First-principles data

Task: estimate the transition-state theory on optB88-vdW//r2SCAN+rVV10 (no better than guessing on published processes) result for the initial uptake of tris(tert-butoxy)(hydroxy)silane with no inhibitor on bare Ru(0001) versus amorphous SiO2 with 4.1 OH per nm² (precursor at 10 Pa) (remark: r2SCAN+rVV10 missed its lab check on sticking probabilities; first steps on ideal surfaces, not a film's selectivity; one patch of a glass that a learned potential made; the slab has a lower form; this approach missed its lab check on selectivity).
Answer: log10 of the uptake rate ratio of Ru(0001) to SiO2 at 150 °C 0.0